First-principles data

With HSE06 on r2SCAN+rVV10 geometries, we obtain for layered hexagonal Al0.75Sc0.25N, held flat, with Zr substituted on 6.25% of cation sites and 2.08% of cation sites left vacant for charge compensation (on a wurtzite-phase (0001) template at +2% epitaxial strain, single quasirandom Al32Sc12Zr3N48 supercell) (remark: not checked against measurements) an anion-aligned VBM shift from the wurtzite film of 0.65 eV and a conduction-band minimum (CBM) position vs. that of the WZ film, with energies lined up at the anions of -0.20 eV.